GaSiO$_2$ (P1) | r2SCAN | ΔE$_f$ -2.2 eV/atom